compound, space group, theory, result
YIr2Ge2, I4/mmm, r2SCAN meta-GGA, nearest neighbours (Ir–Ge) 2.45 Å; nearest neighbours (Y–Ge) 3.18 Å
Ni₅P₂, P6₃cm, r2SCAN meta-GGA, nearest neighbours (Ni–P) 2.16 Å
Sc4Co3Pt, Pmmm, r2SCAN meta-GGA, nearest neighbours (Sc–Co) 2.69 Å; nearest neighbours (Sc–Pt) 2.76 Å
Sn₂Ti₈C₃N₃, P3̄m1, r2SCAN meta-GGA, nearest neighbours (Ti–C) 2.07 Å; nearest neighbours (Ti–N) 2.10 Å; nearest neighbours (Ti–Sn) 2.93 Å
Ga₃ZnCo₄, R3̄m, r2SCAN meta-GGA, nearest neighbours (Co–Ga) 2.44 Å; nearest neighbours (Co–Zn) 2.48 Å
Ba3Au2Al7, R-3m, r2SCAN meta-GGA, nearest neighbours (Au–Al) 2.66 Å; nearest neighbours (Al–Al) 2.91 Å; nearest neighbours (Ba–Au) 3.45 Å; nearest neighbours (Ba–Al) 3.50 Å
Ag₆YCa, C2/m, r2SCAN meta-GGA, nearest neighbours (Ag–Ag) 3.01 Å; nearest neighbours (Ca–Ag) 3.02 Å; nearest neighbours (Y–Ag) 3.02 Å
MoAs2O7, P21/c, r2SCAN+U+rVV10, nearest neighbours (As–O) 1.68 Å; nearest neighbours (Mo–O) 1.68 Å